HSE06 at r2SCAN's lattice gives S_N-Zn_Ga in GaN (charge 0, Cs symmetry) a mean distance from S to 3 Ga neighbours (for the defect's S) of 2.234 Å.